Calculated properties

We ran r²SCAN+rVV10 on initially bare Al(111), after adsorbing 14.5 F per nm² (0.83 nm² cell) (remark: a rebuilt layer, which a real surface needn't reach; from a provisional projection) and found that its initial-state average ICOHP of the back bonds to Al left unbroken, for surface Al that gains 1 added F neighbors is -1.91 eV and its mean ICOHP of the intact Al–Al back bonds after modification, for surface Al bonded to 1 added F is -2.16 eV.